Simulation summary

| formula | symmetry | case | theory | frequency ω at which the normalized cumulative κ_L of 100 nm grains reaches 50% [1/cm] | frequency ω at which the normalized cumulative κ_L of 100 nm grains reaches 90% [1/cm] |
|---|---|---|---|---|---|
| Mg3Al2Se6 | R3 | at 300 K | r2SCAN+rVV10 | 46 | 132 |